{"compound": "AlFI2 adsorbed on Al/Co-terminated CoAl(110)", "method": "RPBE//rev-vdW-DF2", "remark": "the same calculation in rev-vdW-DF2 missed its lab check; an adsorbate has partly split; some starts fell apart, so it may be short-lived", "E_ads (negative if bound) [eV]": -2.18, "E_form using solid Al and HF, HI and H2 gases as references [eV]": -5.13}
{"compound": "gaseous P(NH2)2", "system": "name: diamidophosphorus", "method": "ωB97M-V without VV10//ωB97X-D3(BJ)", "molecular dipole moment [D]": 1.05}